Within r2SCAN meta-GGA, an O atom (bonded to 4 Zn; 2.97 Å from the defect) at an O vacancy holding two H (charge +2; as one H on metal and a hydroxyl; the missing O was bonded to 2 In and 2 Zn; nearest metals Zn at 1.8 Å, In at 2.4 Å, In at 2.4 Å, Zn at 2.8 Å and Zn at 3.6 Å) in amorphous indium zinc oxide with an atomic In:Zn ratio of 1:5 (remark: such values missed their lab check; a learned potential made the glass) is found to have a ¹⁷O quadrupolar coupling constant C_Q of 1.85 MHz and an EFG asymmetry parameter η of 0.49. SnO in P4/nmm (litharge structure, in tension along [001], other stresses relaxed) was studied in r2SCAN+rVV10, where its lateral strain in the [100] direction at 10% elongation equals -0.5 %, its lateral strain in the [100] direction at 10.6% elongation equals -0.6 %, its lateral strain in the [100] direction at 11.2% elongation equals -0.6 %, its lateral strain in the [100] direction at 11.9% elongation equals -0.6 %, its lateral strain in the [100] direction at 12.5% elongation equals -0.6 % and its lateral strain in the [100] direction at 13.1% elongation equals -0.7 %. Within ωB97X-D3(BJ), the gas-phase insertion SiH(N(CH3)2)3 + GeH2 → CH3N(CH3)Si(GeH3)(N(CH3)2)N(CH3)CH3 is found to have an entropy of reaction at 298 K and 1 bar of -147.6 J/(mol K) and a zero-point vibrational energy contribution to the heat of reaction of 11.1 kJ mol⁻¹. Within harmonic transition-state theory on RPBE//rev-vdW-DF2, *HCOOH → *COOH + *H on Rh(211) predosed with chlorine to 5.6 atoms nm⁻² (1.07 nm² cell) (remark: the layer rearranges into a higher form than its reference, and a lower one may exist; the barrier may be too high, as the path starts above the reactants' lowest state) is found to have a log₁₀(k_−1/s⁻¹), reverse step, per site with θ = 1 for each reacting adsorbate, T = 300 °C of 7.4. the reaction AlH2(Me-amd)* → AlH(Me-amd)* + H* on Al/Sc-terminated Al3Sc(111) (Me-amd: N,N'-dimethylacetamidinate) was studied in rev-vdW-DF2 (remark: this method missed its lab check; no saddle, as the path falls straight to the products), where its energy of the highest point on the proposed path relative to the adsorbed reactant equals 0.02 eV. the reaction SiH3CH3* → CH3* + SiH3* on Si-terminated tetragonal MoSi2(112) precovered with 16.9 Si per nm² (1.24 nm² cell) was studied in harmonic transition-state theory on optB88-vdW//rev-vdW-DF2 (remark: the same calculation in rev-vdW-DF2 missed its lab check on clean surfaces' barriers; the layer has a lower arrangement that the search missed; the surface itself rearranges; counts from the reactant's rearranged layer; the top may be too high, as its layer is in a higher form than the reactant's), where its base-10 logarithm of the reactive sticking coefficient at 300 °C equals -13.5. S diffusion along the coincidence interface of Cu(111) with N-terminated TiN(111) (matched at 4:3 surface cells, rotated by 30°, TiN strained by -2.4% and -2.4%) was studied in RPBE (remark: the same calculation in r2SCAN missed its lab check; an idealized interface), where its substitutional S energy relative to the most stable S site there equals 0.04 eV and its energy of the S_Cu–V_Cu pair relative to the most stable S state there equals 0.00 eV. Within rev-vdW-DF2//r2SCAN+rVV10, the etch step (*Ge)SiHF2 + HF(g) + H2O(g) → *GeH + H2O(g) + SiHF3(g) (HF breaking the last Si-Ge back bond, with H2O as the proton's relay) on (111)-oriented germanium in which every top surface atom carries one H atom (1.25 nm² cell) (remark: not checked against measurements) is found to have a ΔE_ads of the co-adsorbed reactant pair (negative if favorable) of -0.74 eV. A free-standing 1.19 nm diameter [0001] nanowire of Ni2Al3 in P-3m1 (40 atoms per repeat, as Al24Ni16, 300 K, current along the wire) was studied in PBEsol on rescaled r2SCAN geometries (remark: not checked against measurements), where its ballistic conductance at -0.2 eV relative to the Fermi level equals 9.12 G₀, its ballistic conductance at -0.1 eV relative to the Fermi level equals 9.01 G₀, its ballistic conductance at +0.1 eV relative to the Fermi level equals 9.74 G₀ and its ballistic conductance at +0.2 eV relative to the Fermi level equals 9.23 G₀. Within ωB97M-V//ωB97X-D3(BJ), the gas-phase dissociative electron attachment e⁻ + Hf(OMe)4(PMe3) → Hf(OMe)3(PMe3)⁻ (as loosely held pieces) + OCH3 (remark: not checked against measurements) is found to have a reaction threshold energy from thermochemistry at 0 K of 4.93 eV. Within HSE06 on r2SCAN+rVV10 geometries, zinc blende GaN co-doped with 25% Be and 25% Hf on the cation sites (stress-free, one quasi-random Ga24Be12Hf12N48 cell) (remark: not checked against measurements) is found to have an E_VBM − E_VBM(wurtzite), aligned at the anions of -0.33 eV and a CBM relative to wurtzite CBM (aligned at the anions) of -0.52 eV. A defect pair of chlorine incorporated on the oxygen sublattice and aluminum incorporated on the zirconium sublattice in m-ZrO2 (charge -1, spin 1/2, on the O site with 3 Zr at a mean 2.09 Å, about C1 symmetry, nucleus: Zr with 7 O at 2.07 to 2.27 Å, 3.19 Å from the atom with the most spin) was studied in DD-PBE0 on HSE06 geometries (remark: not checked against measurements), where its ⁹¹Zr quadrupole coupling constant CQ equals -12.5 MHz. Niobium incorporated on the aluminum sublattice in Al7BN8 in Cm, #8 (an ordered alloy, on the 4b site with 4 N neighbours at a mean 1.90 Å) was studied in r2SCAN with HSE06 band edges (remark: such peaks were too low in GaN), where its Eem (radiative h⁺ capture, initial charge +1) equals 1.79 eV. Within harmonic transition-state theory on optB88-vdW//rev-vdW-DF2, the dissociation of adsorbed RhCl(CO)2 into adsorbed RhCl(CO) and CO on mixed Al/Rh-terminated RhAl(110) precovered with 15.8 aluminum atoms per nm² (1.01 nm² cell) (remark: the same calculation in rev-vdW-DF2 missed its lab check on clean surfaces' barriers; the surface itself rearranges; a bond is so stretched that an adsorbate may be little more than its pieces; an adsorbed state may be short-lived; it may split as it lands; the barrier may be far too high, as the path may not begin at the reactant's lowest pose; the saddle has no imaginary mode on a rigid slab; may be too fast, as any rise to the separated fragments isn't counted) is found to have a log10(kf/s⁻¹) at 200 °C of 10.9, a log10(kf/s⁻¹) at 300 °C of 11.1 and a log10(kf/s⁻¹) at 400 °C of 11.3. Within rev-vdW-DF2, an ordered monolayer of the carboxylic acid C7H5F9O2 (R-COOH → RCOO* + H*, R = 1H,1H,2H,2H-perfluorohexyl, H* on a surface anion) on bare (-111)-oriented monoclinic HfO2 surface (3.44 molecules per nm², 3 per cell) (remark: this kind of calculation missed its lab check) is found to have a SAM thickness (uncoated surface's top atom to molecules' top atom, H atoms excluded) of 8.6 Å. the intermediate in the aqueous cleavage of the Hf-N bond of HfF3-NH2 (a cluster model of the oxidised surface of a nitride of Hf) by HCl (3 further explicit waters, etchant at 1 mol/L, its parts already together, a path on which the metal first binds the new group; at this point: with the bond whole and a new group other than water on the metal) was studied in ωB97M-V/SMD//B3LYP-D4, where its Wiberg bond index (WBI) for the Hf-N bond to the departing group equals 0.36, its IAO atomic charge at the Hf centre equals 1.74 e and its IAO partial charge of the leaving nitrogen atom equals -0.80 e. N bound to the V vacancy in V2AlC in P6_3/mmc, #194 (N next to 3 Al and 2 V) was studied in r2SCAN meta-GGA, where its partial charge on nitrogen from Bader analysis equals -2.30 e and its volume of the N atom's Bader basin equals 13.5 Å3. The removal of one surface atom as AlF3(g) on initially bare AlN(10-10), after adsorbing 8.6 F per nm² (0.93 nm² cell) was studied in RPBE//r2SCAN+rVV10 (remark: not checked against measurements; a rebuilt layer, which a real surface needn't reach; an upper bound), where its energy of removal at the most favourable site found, using surface ligands where any are needed equals 4.01 eV. A defect pair of an indium vacancy and nitrogen incorporated on the oxygen sublattice in InGaZnO4 in P2/m, #10 (Ga and Zn ordered in rows, charge -1, spin 1/2, on the In site with 6 O at a mean 2.19 Å and the O site with 1 Ga and 3 In at a mean 2.15 Å, about C1 symmetry, nucleus: In with 6 O at 2.08 to 2.31 Å, 3.11 Å from the atom with the most spin) was studied in PBEsol on HSE06 geometries (remark: this charge is never the stable one; the isotropic part lacks core polarization), where its isotropic part of the ¹¹⁵In hyperfine interaction equals 20.9 MHz and its anisotropic ¹¹⁵In hyperfine interaction constant b (A∥ = a + 2b) equals 2.27 MHz. an O vacancy near the interface of amorphous ZrO2 on amorphous SiO2 (4.1 Å into the amorphous SiO2 from interface 2, at a site bonded to 2 Si) was studied in TASK (remark: one site in one model; shallow levels aren't counted), where its equilibrium charge state for EF = E_VBM of a-ZrO2 equals 2 e and its q(EF = E_CBM), a-ZrO2 equals 0.00 e. Within r2SCAN ΔSCF, an O atom (bonded to 2 W at 2.14 to 2.15 Å and 2 Hf at 2.26 to 2.40 Å; 3.1 Å from the defect's centre; 1.5 Å into the amorphous HfO2 from the electrode's outer plane) at N on O's site (1.3 Å outside the electrode's outer plane) in a stack of W(110)/a-HfO2/W(110) stack with 6.2 extra O atoms per nm² (remark: atoms' shifts narrowly missed their lab check; one small model of the interface; the stack has a lower, rebuilt form; the shift's zero is unsure by a few tenths of an eV) is found to have a ΔBE(O 1s) vs. the defect-free a-HfO2 average at 3–5.5 Å from the metal of -0.31 eV. Within rev-vdW-DF2, W in place of one N atom 4.3 Å below the TiN(100) surface (W relaxes off the site) is found to have a signed vertical distance of W above the clean slab's top atoms of -4.67 Å, a shift of W from its lattice site of 0.94 Å, a d_min(W–N) of 2.21 Å, a d_min(W–Ti) of 2.25 Å, a QTAIM charge of W of -0.34 e and a largest atomic displacement in the host lattice of 0.60 Å. Si at the coincidence interface of Ir(111) with bcc Ta(110) (most stable site, one solute atom per 0.77 nm², matched at 6:5 surface cells, rotated by 19.5°, Ta strained by 0.8% and -1.3%) was studied in r2SCAN meta-GGA (remark: an idealized interface, with no sites tried inside the Ta), where its minimum Si-Ir distance from the solute equals 2.39 Å, its minimum Si-Ta distance from the solute equals 2.58 Å, its net atomic charge of the Si solute (Bader) equals 0.99 e and its V_Vor(Si solute) equals 13.5 Å3. The reaction Si-O + HBr → Si-Br + H-O of one molecule with one Si-O bond in La2Si2O7 glass (at one 1.66 Å bond picked for a low transition state, with the attacked Si bonded to 4 O, and the leaving O to 2 Si at an angle of 123° to the bond) was studied in transition-state theory on r2SCAN+rVV10 (remark: not checked against measurements; a learned potential made the glass; other bonds change too; may be several orders of magnitude too high; the search is unsure in glasses with a metal; the highest of 2 saddles; rough, as the saddle's unstable mode wasn't resolved; no tunnelling or back reaction), where its log10 per-bond rate (s⁻¹, equilibrated with 1 bar of gas, 25 °C) equals -18.2.